Simulation summary

We ran PBEsol on the In solute atom at the (111) surface of palladium (Pd) (Fm-3m, no. 225) (fcc-site adsorption of In on the 13.4 Å wide terraces of unreconstructed (557), A steps ({100} microfacets), 1 adatom per 8.2 Å of step) (remark: not checked against measurements; on a coarse k-mesh) and found that its relative energy ΔE with respect to the preferred terrace adatom site is 0.03 eV.